We ran DD-RSH-CAM on Ba on In's site in zinc-blende InSb (space group F-43m) (remark: this method missed its lab check) and found that its highest thermodynamically stable charge state is 1 e and its lowest value of q among the stable charge states is 0.00 e.